Calculated properties

Formula, Space group, System, Method, Remark, Result
HfSiO4, I41/amd, "Al on Si's site next to Ti on Hf's site, charge 0, spin 1/2, about Cs symmetry, nucleus: Ti with 8 O at 1.93 to 2.31 Å, part of the defect, 2.12 Å from the atom with the most spin", r2SCAN on HSE06 geometries, transition-metal guests' couplings missed their lab check; in a test radical the isotropic part was over 25% off the all-electron value, isotropic HFCC of titanium-47 4.24 MHz; ⁴⁷Ti anisotropic hyperfine coupling b (A∥ = a + 2b) -0.14 MHz
amorphous Ga-Zn oxide (Ga:Zn = 1:1), -, "O atom (bonded to 2 Ga and 1 Zn; 3.28 Å from the defect) at an O vacancy with one H 2.2 Å away (charge -1; as H on metal; the missing O was bonded to 2 Ga and 2 Zn; the metals nearest to the vacant site are Ga at 1.4 Å, Ga at 1.6 Å, Zn at 2.1 Å, Zn at 2.6 Å and Zn at 2.7 Å)", LAK on r2SCAN geometries, such values missed their lab check; a learned potential made the glass; metals trap two of the electrons, ¹⁷O quadrupole coupling C_Q (eQV_zz/h) 4.68 MHz
4H-SiC, -, "fluorine in an interstitial position paired with a vanadium-for-silicon substitution, 4H polytype, charge +1, spin 1/2, on the quasi-cubic site of Si, about C1 symmetry, nucleus: C with 3 Si at 1.85 to 1.87 Å and 1 V at 1.96 Å, 1.96 Å from the atom with the most spin", PBEsol on HSE06 geometries, -, isotropic ¹³C hyperfine coupling constant -8.42 MHz; ¹³C anisotropic hyperfine parameter b (A∥ = a + 2b) 1.69 MHz; net spin within the atom's Voronoi cell 0.003 electrons
alpha-Al2O3, "R-3c, #167", "Si_Al-N_O associate, charge -1, spin 1/2, about C1 symmetry, nucleus: O with 3 Al at 1.78 to 1.90 Å, 2.36 Å from the atom with the most spin", PBEsol on HSE06 geometries, this charge is never the stable one, ¹⁷O A_iso -70.7 MHz; ¹⁷O anisotropic hfi parameter (A∥ − a)/2 -8.69 MHz; ¹⁷O quadrupolar coupling constant CQ 2.12 MHz; net spin within the atom's Voronoi cell 0.069 electrons
polar orthorhombic (Pca21) ZrO2 with Zn on 3.12% of the cation sites and W on 3.12% of the cation sites, -, "zero external stress, single Zr30ZnWO64 SQS cell, concerted ferroelectric switching via tetragonal geometry", r2SCAN+rVV10, -, mean displacement of the anion sublattice relative to the cation sublattice 0.563 Å; path-averaged Z* per anion -1.98 e
"Ge(100)(2×1) with 0.5 ML OH and 0.5 ML H paired on each dimer, with OH confined to one side of the row", -, "surface O atom (bonded to Ge, and to In of the adsorbate; level with the adsorbate-free surface's top heavy atom) beside the adsorbed product of the step O-H* + InMe3 → O-InMe2* + CH4, coverage = 0.78/nm2", r2SCAN ΔSCF on r2SCAN+rVV10 geometries, "its lab check passed, but had no case like this; the product may have lower forms", BE(O 1s) relative to E_vac of the surface prior to adsorption (single-line experimental calibration) 533.91 eV
wurtzite BeO, "P63mc, #186", "F_O defect, net spin moment: 0 μB for charge -1, 1 μB for charge -2", HISS, one charge is never the lowest (negative U); such values missed their lab check, full width at half maximum of the emission band at 0 K for hole capture at charge -2 0.88 eV
o-HfO2, "Pca21, #29", "Y_Hf-C_O associate, charge 0, spin 1/2, on the O site with 4 Hf at a mean 2.18 Å, about C1 symmetry, nucleus: Hf with 7 O at 1.99 to 2.26 Å, 4.54 Å from the atom with the most spin", PBEsol on HSE06 geometries, the electron may be partly the host's own, net spin within the atom's Voronoi cell 0.005 electrons
Ru, "P63/mmc, #194", "interstitial B paired with interstitial N, supercell of 96 sites, pair distance 3.53 Å, 1 shared host neighbour, B with 6 and N with 6 neighbouring Ru", r2SCAN meta-GGA, -, change in relaxation volume upon pair formation 0.2 Å³; greatest distance moved by a host atom 0.15 Å; QTAIM atomic charge q(B) -0.03 e; minimum B-Ru distance 2.00 Å; QTAIM atomic charge q(N) -1.09 e; minimum N-Ru distance 1.98 Å
a-Ga2O3, -, "O atom (bonded to 3 Ga; 3.94 Å from the defect) at interstitial H (charge -1; as H on metal; nearest metals Ga at 1.6 Å, Ga at 1.8 Å, Ga at 2.8 Å, Ga at 2.9 Å and Ga at 3.0 Å)", LAK on r2SCAN geometries, such values missed their lab check; a learned potential made the glass; usually not the lowest form at this charge, ¹⁷O quadrupole coupling C_Q (eQV_zz/h) 6.07 MHz
V_O near the orthorhombic Hf0.5Zr0.5O2(100)/amorphous Al2O3 interface, -, "0.1 Å into the orthorhombic Hf0.5Zr0.5O2 from interface 2, total charge +1, reaction: H in the O vacancy → the vacancy + H on a nearby anion", r2SCAN meta-GGA, one path at one site in one model; the reactants have a lower arrangement; not checked against measurements, forward reaction barrier 3.08 eV
Co, "Fm-3m, #225", "solute element In at the (111)-oriented free surface, surface: vicinal (332) (unreconstructed), step: B (close-packed, triangular microfacet), terrace width: 11.3 Å, line density: 1 In/7.3 Å of step, site: substitutional In_Co (top layer, step foot)", GGA-PBEsol, -, height relative to the unrelaxed step edge -1.71 Å; lateral distance from the unrelaxed step edge (positive towards the lower terrace) 0.87 Å; minimum In-Co distance 2.51 Å
near-interface V_As plus O for Al2O3 on As-terminated GaAs(001), -, "0.7 Å below the upper Al2O3/As-terminated GaAs(001) interface (interface 1), in the GaAs", r2SCAN meta-GGA, one site in one model; a metastable level in HSE06; the glass itself may hold the carrier; the same calculation in HSE06 missed its lab check, defect transition level (+1/0) above EV of GaAs 0.53 eV; defect transition level (0/-1) above EV of GaAs 0.11 eV
Zn2SnO4 (P4122) with F on 6.25% of the O sites (3.1×10²¹ cm⁻³), -, "periodic array of neutral dopants, site beside 3 Zn and 1 Sn, at the undoped r2SCAN lattice, site symmetry 1, no spin-orbit coupling", LAK on r2SCAN geometries, "not checked against measurements; another form is close in energy, and other methods may prefer it", "energy shift of the top of the valence band on doping, with the cores of the host atoms lined up -0.036 eV; remaining spectral weight at the top of the valence band 83 %; atom-projected weight of F at the valence band edge EV 0.0 %; ΔEC on doping (host-core aligned) -0.250 eV; unfolded spectral weight of the conduction band minimum 98 %; F contribution to the conduction band minimum 1.6 %"
"NH2/NH-terminated β-Si3N4(0001) (6.0 NH2 nm⁻², 6.0 NH nm⁻²)", -, "band of the Si-N stretch of NH2 bonded to Si (mixed with the motion of the slab's own bonds; 2 modes per cell) at the reacting site after the step N-H* + Ru(EtCp)(dmpd) → N-Ru(EtCp)* + Hdmpd (dmpd = 2,4-dimethylpentadienyl), slab model with a cell area of 1.5 nm²", GGA-PBEsol, not checked against measurements; the product may have lower forms, IIR per cell (E ⊥ surface) 13 km/mol
gaseous Ti2(OiPr)4Cl4, -, "from the crystal with space group P21/c, Z = 2 per primitive cell", rev-vdW-DF2, -, lowest vibrational frequency in the harmonic approximation 13 cm⁻¹
HfZrO4, "Pc, #7", "Y_Hf-Ga_Hf associate, polar orthorhombic phase, Hf and Zr in alternate (001) planes, charge -1, spin 1/2, about C1 symmetry, nucleus: Ga with 6 O at 1.95 to 2.10 Å, part of the defect, 1.95 Å from the atom with the most spin", r2SCAN on HSE06 geometries, "a lower, rearranged state exists; the sign means little, as η is near 1", ⁶⁹Ga nuclear quadrupole coupling eQV_zz/h -13.8 MHz
reaction Al(Me-amd)Cl2* → Al(Me-amd)Cl* + Cl* on Al-terminated NiAl(100), -, "Me-amd: N,N'-dimethylacetamidinate", optB88-vdW//rev-vdW-DF2, the same calculation in rev-vdW-DF2 missed its lab check, barrier height from the adsorbed reactant to the transition state 0.48 eV; TS energy vs. gas-phase reactant -3.15 eV
Hf on Si's site near the interface of HfO2 on Si(001), -, "2.7 Å into the Si from interface 2, the lower (001) face of Si against HfO2, at a site bonded to 4 Si", HSE06 hybrid DFT, one site in one model; not converged with the cell's size, effective U for charge state 0 1.41 eV
OsAl, "Pm-3m, #221", "vacancy-mediated migration of tin, substitutional on the Al site, paired with V_Al", PBEsol on r2SCAN geometries, the same calculation in r2SCAN missed its lab check; an upper bound, activation energy of diffusion at a fixed vacancy concentration 3.62 eV
splitting of Al(C2H5)3I* into Al(C2H5)2I* + C2H5* on the mixed aluminum/scandium-terminated Al3Sc(111) surface, -, -, optB88-vdW//rev-vdW-DF2, "the same calculation in rev-vdW-DF2 missed its lab check; the barrier may be far too high, as the top wasn't joined to the reactant; no saddle, as the path falls straight to the products", "maximum energy along the proposed reaction path, relative to the adsorbed reactant 0.55 eV"
an adlayer of CO on Si/Ti-terminated Ti5Si3(0001), -, 1.44 nm² cell, optB88-vdW//rev-vdW-DF2, not checked against measurements; the surface itself rearranges; at best metastable in rev-vdW-DF2, mean adsorption energy per adsorbate at 15.3 per nm² (negative values mean binding) -0.87 eV
"phosphosilicate glass (P/Si molar ratio 0.125, simulated as Si32P4O74)", -, "reaction P=O + HCl → P(Cl)-OH of one molecule with one P=O bond, d(P=O) = 1.45 Å, bond selected for a low-lying TS and product, attacked P 4-fold coordinated by O, double-bonded O 1-fold coordinated by P", rev-vdW-DF2 on r2SCAN+rVV10 geometries, the same calculation in r2SCAN+rVV10 missed its lab check on reaction energies; the glass is a bond-switching model, "ΔE_rxn (vs. free molecule + empty glass, negative = favourable) 0.65 eV"
alpha-GaN, -, "Ca_Ga-Ca_Ga associate, ground-state structure at each charge state q", HSE06 hybrid DFT, the pair may not be bound; not checked against measurements, (−/2−) CTL above the VBM 1.27 eV; pressure coefficient of the (-1/-2) charge transition level with respect to the valence band edge 3 meV/GPa; rate of change with pressure of EC − ET for the (-1/-2) level 36 meV/GPa